First-principles data

r2SCAN+D3(BJ) gives C7H4Cl2O [P21] (+1.5% biaxial strain in the (001) plane) a conduction-band effective mass of 3.37 m0.

r2SCAN+SOC gives Cd<sub>4</sub>Mg<sub>3</sub>Se<sub>7</sub> [R3m, rhombohedral] a conduction-band effective mass of 0.16 m0.

r2SCAN+D3(BJ) gives N<sub>2</sub>SnZn [P2<sub>1</sub>/c, monoclinic] a conduction-band effective mass of 0.08 m0.

DFT-r2SCAN predicts that Ba<sub>2</sub>H<sub>2</sub>Se [I4/mmm, tetragonal] (+1.6% strain applied along the [100] axis) has a conduction-band effective mass of 0.49 m0.

DFT (LDA) gives Br<sub>2</sub>ISc [C2/m, monoclinic] (remark: doubtful) a conduction-band effective mass of 1.34 m0.

DFT-r2SCAN predicts that Zn5Hg2Se7 [R3m] has a conduction-band effective mass of 0.07 m0.

DFT-r2SCAN gives Al<sub>5</sub>AsP<sub>2</sub>Sb<sub>2</sub> [P1, triclinic] a conduction-band effective mass of 0.33 m0.

GLLB-SC predicts that ordered Hf<sub>0.75</sub>Zr<sub>0.25</sub>S<sub>2</sub> [R-3m, rhombohedral] (+1.2% strain applied along the [1-100] axis) has a conduction-band effective mass of 0.54 m0.

DFT-r2SCAN gives Al<sub>6</sub>BP<sub>8</sub>Sc [P3m1, trigonal] a conduction-band effective mass of 0.21 m0.

BLYP+D3 gives BaCF [C2/m, monoclinic] (+3% shear deformation between [100] and [010]) a conduction-band effective mass of 0.90 m0.

PBEsol+U gives GeO<sub>4</sub>Zr [I4<sub>1</sub>/amd, tetragonal] a conduction-band effective mass of 0.57 m0.

GLLB-SC gives CF<sub>4</sub> phase II (at p = 3 GPa) a conduction-band effective mass of 0.73 m0.

SG4 gives GeMg<sub>2</sub>O<sub>4</sub> [I-42d, tetragonal] a conduction-band effective mass of 0.35 m0.

r2SCAN+D3(BJ) predicts that hcp Ar [P6<sub>3</sub>/mmc, hexagonal] has a conduction-band effective mass of 0.57 m0. When Ar (solid, Fm-3m) is measured, the electron mass is 0.45 m_e (from Wannier series of CH3I impurity, impurity exciton spectra).

DFT-r2SCAN predicts that LaO<sub>6</sub>Sr<sub>2</sub>Ta [R-3, rhombohedral] (with the lattice vectors of Ca<sub>2</sub>LaTaO<sub>6</sub>) has a conduction-band effective mass of 0.76 m0.

rVV10 gives BrGaN [C2/m, monoclinic] a conduction-band effective mass of 0.59 m0.

DFT-HSE06 predicts that CdHgTe<sub>4</sub>Zn<sub>2</sub> [Pm, monoclinic] (biaxial ε<sub>∥</sub> = +2.4%, (001) plane) has a conduction-band effective mass of 0.08 m0.

DFT-HSE06 gives B8 MgTe (-0.5% strain applied along the [1-100] axis) a conduction-band effective mass of 0.27 m0.

r2SCAN+D3(BJ) gives C<sub>5</sub>H<sub>5</sub>FIN [P2<sub>1</sub>/m, monoclinic] a conduction-band effective mass of 2.29 m0.

DFT-PBEsol predicts that Cd<sub>2</sub>Mg<sub>2</sub>S<sub>3</sub>Se [Cmm2, orthorhombic] has a conduction-band effective mass of 0.18 m0.

DFT-r2SCAN gives 2H-CuO<sub>2</sub>Sc (+0.75% strain applied along the [0001] axis) a conduction-band effective mass of 1.05 m0.

vdW-DF2 gives AlNbO<sub>6</sub>Pb<sub>2</sub> [Fm-3m, cubic] (remark: doubtful) a conduction-band effective mass of 0.70 m0.

GLLB-SC predicts that β-F<sub>2</sub>Kr (remark: doubtful) has a conduction-band effective mass of 2.13 m0.

DFT (LDA) predicts that HfSe<sub>10</sub>Sn<sub>4</sub> [P-3m1, trigonal] (biaxial ε<sub>∥</sub> = +0.5%, (0001) plane) has a conduction-band effective mass of 0.39 m0.